Crystal; Space group; Method; Result
CrCo5Al4; P4/mmm; r2SCAN + SOC; spin magnetisation 0.38 T
YCo2B2; I4/mmm; r2SCAN; "reflectance (450 nm) 39 %; reflectance (550 nm) 46 %; reflectance (633 nm) 51 %; reflectance (650 nm) 51 %"
RbAg2PSe4; I-42m; r2SCAN+rVV10; "electrons per atom (filled shells, Rb 4p) 6.0; band centre from the valence band top (filled shells, Rb 4p) -11.01 eV; electrons per atom (filled shells, Ag 4d) 9.9; band centre from the valence band top (filled shells, Ag 4d) -3.90 eV; electrons per atom (filled shells, P 3p) 2.9; electrons per atom (filled shells, Se 4p) 4.7"
Pd5TlSe; P4/mmm; r2SCAN; "colour CIELAB (L*) 81; colour CIELAB (a*) 1; colour CIELAB (b*) 3; colour CIELAB (C*) 3"
Sc2Ni3Si5; Cmc21; r2SCAN; "mean Bader basin volume (Sc) 10.1 Å³; mean Bader basin volume (Ni) 14.1 Å³; mean Bader basin volume (Si) 14.8 Å³"
Rb5NaO2Se; P4/mmm; r2SCAN+rVV10; "energy above hull 59 meV/atom; cohesive energy 2.69 eV/atom; density 3.13 g/cm³"
Ta2NbWB4; Amm2; r2SCAN; "mean Bader basin volume (Ta) 12.4 Å³; mean Bader basin volume (Nb) 12.3 Å³; mean Bader basin volume (W) 14.4 Å³; mean Bader basin volume (B) 9.1 Å³"
InCrO4F; C2/m; r2SCAN; "gap slope with pressure 1.5 meV/GPa; computed gap slope with log volume -0.04 eV; computed least direct gap slope with log volume -0.53 eV; hydrostatic bulk modulus 28.0 GPa"